{"formula": "RhNi3Ge4", "sg": "Pm", "case": "neutral Rh vacancy, 32-atom cell, from the pure elements", "xc": "GGA-PBEsol", "ΔEf [eV]": 1.77}
{"formula": "CeNiZn", "sg": "No. 189", "case": "neutral Ni vacancy defect (Vac_{Ni}) (6-fold site), 27 atoms per supercell, pure elements as reference", "xc": "GGA-PBEsol", "ΔEf [eV]": 1.24}
{"formula": "Sc4CoPd2Zn", "sg": "No. 166", "case": "neutral Sc vacancy defect (Vac_{Sc}) (next to 3 Co, 4 Pd, 6 Sc and 1 Zn), 32 atoms per supercell, pure elements as reference", "xc": "BEEF-vdW", "remark": "doubtful: it includes the strain energy of another functional's geometry", "ΔEf [eV]": 1.27}
{"formula": "NaBa3Ta2O9", "sg": "P-3m1", "case": "neutral Ta vacancy, 45-atom cell, from the pure elements", "xc": "HSE", "remark": "doubtful: it includes the strain energy of another functional's geometry", "ΔEf [eV]": 15.35}
{"formula": "LiCd2AlSe4", "sg": "No. 82", "case": "neutral Al vacancy defect (Vac_{Al}), 40 atoms per supercell, pure elements as reference", "xc": "GGA-PBEsol", "ΔEf [eV]": 5.31}
{"formula": "Rb3OI", "sg": "No. 194", "case": "neutral O vacancy defect (Vac_{O}), 30 atoms per supercell, pure elements as reference", "xc": "LDA", "remark": "doubtful: it includes the strain energy of another functional's geometry", "ΔEf [eV]": 3.93}
{"formula": "BaSn2O3", "sg": "Pca21", "case": "neutral Sn vacancy (site 2 of 2), 24-atom cell, from the pure elements", "xc": "HSE", "remark": "doubtful: it includes the strain energy of another functional's geometry", "ΔEf [eV]": 2.07}
{"formula": "orthorhombic MnNiGe", "sg": "Pnma", "case": "neutral Ge-on-Mn antisite, 24-atom cell, from the pure elements", "xc": "HSE", "remark": "doubtful: it includes the strain energy of another functional's geometry", "ΔEf [eV]": 1.95}
{"formula": "Zr2MoGe6", "sg": "No. 21", "case": "neutral antisite Mo on the Zr sublattice (Mo_{Zr}), 36 atoms per supercell, pure elements as reference", "xc": "PET-MAD-S 1.6 (machine-learned potential)", "ΔEf [eV]": 1.37}
{"formula": "Cs2SeCl6", "sg": "Fm-3m", "case": "neutral Cs interstitial, 36-atom cell, from the pure elements", "xc": "r²SCAN", "remark": "doubtful", "ΔEf [eV]": -0.82}
{"formula": "LaIr2Ga2", "sg": "No. 139", "case": "neutral antisite La on the Ga sublattice (La_{Ga}), 25 atoms per supercell, pure elements as reference", "xc": "r2SCAN-L", "remark": "doubtful: it includes the strain energy of another functional's geometry", "ΔEf [eV]": 2.35}
{"formula": "In5AlSb6", "sg": "P3m1", "case": "neutral Li interstitial, 36-atom cell, from the pure elements", "xc": "MACE-MPA-0 (machine-learned potential)", "ΔEf [eV]": -0.24}
{"formula": "NaMgCuF6", "sg": "P312", "case": "neutral Cu interstitial, 27-atom cell, from the pure elements", "xc": "r²SCAN", "remark": "doubtful", "ΔEf [eV]": -2.02}
{"formula": "CaTl3", "sg": "No. 221", "case": "neutral interstitial B (B_{i}), supercell of 32 atoms, under calcium-rich conditions", "xc": "GGA-PBEsol", "ΔEf [eV]": 2.33}
{"formula": "Cd6SSe2Te3", "sg": "No. 21", "case": "neutral Cd vacancy defect (Vac_{Cd}) (next to 2 Se and 2 Te), 24 atoms per supercell, pure elements as reference", "xc": "SevenNet-0 (machine-learned potential)", "ΔEf [eV]": 1.87}
{"formula": "SrMg6La5", "sg": "C2/m", "case": "neutral Mg-on-La antisite (site 3 of 3), 24-atom cell, from the pure elements", "xc": "r²SCAN", "ΔEf [eV]": 0.69}
{"formula": "MgPt2Ni", "sg": "P4/mmm", "case": "neutral Ni-on-Mg antisite, 32-atom cell, from the pure elements", "xc": "SevenNet-l3i5 (machine-learned potential)", "ΔEf [eV]": 1.91}
{"formula": "TiPtSTe3", "sg": "No. 156", "case": "neutral S vacancy defect (Vac_{S}), 24 atoms per supercell, pure elements as reference", "xc": "rVV10", "ΔEf [eV]": 2.63}
{"formula": "Hf8C3N3S2", "sg": "P-3m1", "case": "neutral N vacancy (site 1 of 2), 48-atom cell, from the pure elements", "xc": "SevenNet-0 (machine-learned potential)", "ΔEf [eV]": 2.97}
{"formula": "La4SnPTe2", "sg": "No. 10", "case": "neutral La vacancy defect (Vac_{La}) (next to 2 P, 1 Sn and 3 Te), 32 atoms per supercell, pure elements as reference", "xc": "HSE", "remark": "doubtful: it includes the strain energy of another functional's geometry", "ΔEf [eV]": 3.82}
{"formula": "MgGeP2O8", "sg": "C2/m", "case": "neutral H interstitial, 48-atom cell, from the pure elements", "xc": "GGA-PBEsol", "ΔEf [eV]": 1.27}
{"formula": "La2NiIn10", "sg": "No. 139", "case": "neutral antisite In on the La sublattice (In_{La}), 26 atoms per supercell, pure elements as reference", "xc": "GGA-PBEsol", "remark": "doubtful", "ΔEf [eV]": 2.03}
{"formula": "Y3IrNi2Al3", "sg": "No. 157", "case": "neutral Al vacancy defect (Vac_{Al}), 27 atoms per supercell, pure elements as reference", "xc": "GGA-PBEsol", "ΔEf [eV]": 2.25}
{"formula": "KBi2SbO6", "sg": "R3", "case": "neutral K vacancy, 40-atom cell, from the pure elements", "xc": "GGA-PBEsol", "ΔEf [eV]": 3.41}
{"formula": "Ir3Ni", "sg": "No. 187", "case": "neutral antisite Ni on the Ir sublattice (Ni_{Ir}) (next to 12 Ir), supercell of 36 atoms, under iridium-rich conditions", "xc": "r²SCAN", "ΔEf [eV]": -0.39}
{"formula": "RbMgAuTe2", "sg": "C2/m", "case": "neutral Mg vacancy, 30-atom cell, from the pure elements", "xc": "LDA", "remark": "doubtful: it includes the strain energy of another functional's geometry", "ΔEf [eV]": 2.67}
{"formula": "Ba3Au4Al4", "sg": "I-42m", "case": "neutral Al interstitial, 33-atom cell, from the pure elements", "xc": "GGA-PBEsol", "ΔEf [eV]": 1.18}
{"formula": "In2SnTe", "sg": "No. 122", "case": "neutral antisite In on the Sn sublattice (In_{Sn}), 32 atoms per supercell, pure elements as reference", "xc": "r2SCAN+D3(BJ)", "ΔEf [eV]": 0.67}
{"formula": "CaLa3Pt2", "sg": "No. 26", "case": "neutral La vacancy defect (Vac_{La}) (site 1 of 3), 24 atoms per supercell, pure elements as reference", "xc": "GGA-PBEsol", "ΔEf [eV]": 1.47}
{"formula": "Pd2Ag5", "sg": "No. 12", "case": "neutral Pd vacancy defect (Vac_{Pd}), supercell of 28 atoms, under silver-rich conditions", "xc": "MS1", "remark": "doubtful: it includes the strain energy of another functional's geometry", "ΔEf [eV]": 0.82}
{"formula": "Zr2VCo3", "sg": "No. 166", "case": "neutral antisite vanadium on the Zr sublattice, 24 atoms per supercell, pure elements as reference", "xc": "MS-PBEl", "remark": "doubtful: it includes the strain energy of another functional's geometry", "ΔEf [eV]": 0.40}
{"formula": "CaPt3B", "sg": "No. 6", "case": "neutral antisite B on the Pt sublattice (B_{Pt}) (12-fold site), 30 atoms per supercell, pure elements as reference", "xc": "r²SCAN", "ΔEf [eV]": 2.46}